First-principles data

Formula & System & Functional & Remark & Result \\
\hline
gas-phase ion-pair formation e⁻ + Al(OH)(Me-amd)2 → Al(OH)(Me-amd)⁺ + Me-amd⁻ + e⁻ & Me-amd: N,N'-dimethylacetamidinato & ωB97M-V//ωB97X-D3(BJ) & not checked against measurements & thermochemical threshold energy at 0 K 8.18 eV \\
clean Al(111) & C atom (bonded to H and 2 C; one of 5 alike) of intact adsorbed aniline, surface coverage 0.91 nm⁻² & RPBE ΔSCF on r2SCAN+rVV10 geometries & not checked against measurements & core-level C 1s binding-energy shift (relative to C bonded to H and 2 C in gaseous aniline, a mean over 5 such atoms, after adding the adsorbate-free surface's work function) -1.12 eV \\